{"compound": "bare Cu(111) as against amorphous TiO₂ with 4.1 × 10¹⁴ OH/cm²", "system": "initial uptake of trichloro(cyclopentadienyl)hafnium with no inhibitor, P_prec = 10 Pa", "method": "transition-state theory on optB88-vdW//r2SCAN+rVV10 (no better than guessing on published processes)", "remark": "r2SCAN+rVV10 missed its lab check on sticking probabilities; first steps on ideal surfaces, not a film's selectivity; one patch of a glass that a learned potential made; the limits are for a further step that takes 1 s or no time; this approach missed its lab check on selectivity", "lower limit of log10 of the uptake rate on Cu(111) over that on TiO2 (150 °C)": -8.9, "lower limit of log10 of the uptake rate on Cu(111) over that on TiO2 (250 °C)": -10.6, "lower limit of log10 of the uptake rate on Cu(111) over that on TiO2 (350 °C)": -11.7, "upper limit of log10 of the uptake rate on Cu(111) over that on TiO2 (150 °C)": 0.0, "upper limit of log10 of the uptake rate on Cu(111) over that on TiO2 (250 °C)": -0.3, "upper limit of log10 of the uptake rate on Cu(111) over that on TiO2 (350 °C)": -0.8}